Computed values

r2SCAN+rVV10 gives a 4-atom Pt cluster on Cu(111) (unreacted with the surface) (remark: this method missed its lab check; a larger cell may hold a lower, longer shape; the heaped form may be barely stable, or a saddle) an energy of the heaped or upright form less the flat-lying form of 1.33 eV.

r2SCAN+rVV10 predicts that a 3-atom Ru cluster on TiN(111), with a full layer of O in the places of the next N, and H on one O in three (no chemical reaction with the support) (remark: this method missed its lab check; rests on an intact structure that is metastable against reacting with the surface; its magnetic state differs between methods; an idealized termination) has an energy of the heaped or upright form less the flat-lying form of -0.73 eV.

PBEsol predicts that Pd_5 cluster on the clean α-Al2O3(0001) surface (no chemical reaction with the support) (remark: the same calculation in r2SCAN+rVV10 missed its lab check; the flat form isn't level) has an energy of the heaped or upright form less the flat-lying form of -0.10 eV.

PBEsol predicts that cluster of 3 Zn atoms on W(110) (no chemical reaction with the support) (remark: the same calculation in r2SCAN+rVV10 missed its lab check) has an energy of the heaped or upright form less the flat-lying form of 1.31 eV.

RPBE gives 3-atom Pt nucleus on Pt(111) (homoepitaxy) (no chemical reaction with the support) (remark: the same calculation in r2SCAN+rVV10 missed its lab check) an energy of the heaped or upright form less the flat-lying form of 0.87 eV.

rev-vdW-DF2 gives 3-atom Ti cluster on the clean buckled-dimer Si(100)-p(2×2) surface (no chemical reaction with the support) (remark: the same calculation in r2SCAN+rVV10 missed its lab check; may include a change of the surface itself; an atom lies within the surface; rests on an intact structure that is metastable against reacting with the surface; the flat form isn't level) an energy of the heaped or upright form less the flat-lying form of 1.50 eV.

RPBE predicts that a 6-atom Au cluster on Ti(0001) (unreacted with the surface) (remark: the same calculation in r2SCAN+rVV10 missed its lab check; the slab's magnetism may be an artefact) has an energy of the heaped or upright form less the flat-lying form of 1.43 eV.

r2SCAN+rVV10 gives Mo_6/ML-MoS2 (ML = monolayer) (no chemical reaction with the support) (remark: this method missed its lab check) an energy of the heaped or upright form less the flat-lying form of -2.48 eV.

r2SCAN+rVV10 predicts that Ni_4/ML-WS2 (ML = monolayer) (no chemical reaction with the support) (remark: this method missed its lab check) has an energy of the heaped or upright form less the flat-lying form of 0.29 eV.

r2SCAN+rVV10 predicts that a 3-atom Sn cluster on α-cristobalite SiO2(101) with 4.9 F per nm² (unreacted with the surface) (remark: this method missed its lab check) has an energy of the heaped or upright form less the flat-lying form of 0.10 eV.

PBEsol gives a 6-atom Ag cluster on Ru(0001), with a full layer of H in fcc hollows (no chemical reaction with the support) (remark: the same calculation in r2SCAN+rVV10 missed its lab check) an energy of the heaped or upright form less the flat-lying form of -0.15 eV.

r2SCAN+rVV10 gives graphene-supported Au_4 cluster (no chemical reaction with the support) (remark: this method missed its lab check) an energy of the heaped or upright form less the flat-lying form of -0.48 eV.